When sulvanite-type TaCu3Se4 (T = 300 K) is calculated with r²SCAN, the phonon frequency below which 50% of the heat is carried for a grain size of 100 nm is 39 1/cm and the phonon frequency below which 90% of the heat is carried for a grain size of 100 nm is 71 1/cm.